## β-Si3N4(0001) with 6.0 NH2/nm² and 6.0 NH/nm², band of the scissor of NH2 bonded to Si (3 modes per cell) at the reacting site after the step N-H* + Hf(MeCp)2Me(OMe) → N-Hf(MeCp)2(OMe)* + CH4, 1.5 nm² surface cell
GGA-PBEsol results
remark: not checked against measurements; the product may have lower forms; rough, from few k-points
infrared intensity (per cell, summed over both in-plane directions): 18 km/mol

## (101) surface of α-cristobalite SiO2 with 4.9 Q³ silanols/nm², band of the antisymmetric C-H stretch of CH3 bonded to Si (6 modes per cell) at the reacting site before the step O-SiMe3* + [AlMe2(OiPr)]2 → O-Al2Me3(OiPr)2* + SiMe4 (earlier: SiMe3(NMe2) binds at O-H and loses NMe2 as HNMe2), 1.6 nm² surface cell
rev-vdW-DF2 results
remark: not checked against measurements
infrared intensity (per cell, field normal to the surface): 14 km/mol

## otherwise H-covered Si(001)-2×1, band of the antisymmetric Si-H stretch of SiH3 bonded to Si (mixed with the antisymmetric Si-H stretch of SiH3 bonded to C; one mode per cell) at the reacting site after the step Si2H6(g) → SiH3* + SiH3* (at the two atoms of one dimer (bare Si and bare C)), 2.4 nm² cell
rev-vdW-DF2 results
remark: not checked against measurements; the product may have lower forms
infrared intensity (per cell, field normal to the surface): 1.2 km/mol